First-principles data

We ran GFN1-xTB (tight binding) on trigonal GeBi4Te7 (P-3m1, trigonal) (+3% shear, axes [1-100] and [0001]) and found that its lowest ω_opt(Γ) (< 0 if imaginary) is -155.4 cm^-1.
When Bi2Ti4O11 (C2/m) (+1% uniaxial strain along [010], other dimensions held) is calculated with HSE06 hybrid DFT (remark: without LO-TO splitting), the top zone-centre optical mode is 911 cm^-1.
We ran DFT (PBEsol) on tetragonal tetrapalladium sulfide (Pd4S) (P-421c, tetragonal) (under uniaxial strain of +2.4% in the [100] direction) and found that its lowest ω_opt(Γ) (< 0 if imaginary) is 61.80 cm^-1.
We ran vdW-DF2 on cubic TiCu2Al (Fm-3m, cubic) (uniaxial [110] strain of +3%, laterally clamped) and found that its N(E) within ~0.2 eV of EF is 0.505 states/eV per atom, its avg. Fermi velocity vF is 4.255 10⁵ m/s, its energy relative to the unstrained structure is 7.356 meV/atom and its σ (uniaxial, tension positive) is 5.384 GPa.